| crystal | case | method | remark | isotropic HFCC for ¹³C [MHz] | anisotropic ¹³C HFC A_aniso (A∥ = A_iso + 2A_aniso) [MHz] | Voronoi atomic spin population ρ [electrons] |
|---|---|---|---|---|---|---|
| 4H-silicon carbide | fluorine–vacancy complex (Fᵢ–V_Si), 4H polytype, charge -2, spin 1/2, on the quasi-cubic site of Si, about Cs symmetry, nucleus: C with 3 Si at 1.77 Å, 3.55 Å from the atom with the most spin, mean of 2 alike | PBEsol on HSE06 geometries | - | 10.5 | 8.53 | 0.092 |
| cubic diamond (carbon) | vacancy–oxygen complex (VC–OC), charge -1, spin 3/2, about Cs symmetry, nucleus: C with 4 C at 1.53 to 1.55 Å, 2.35 Å from the atom with the most spin | DD-PBE0 on HSE06 geometries | the ground state is unsure | 12.1 | 1.22 | 0.032 |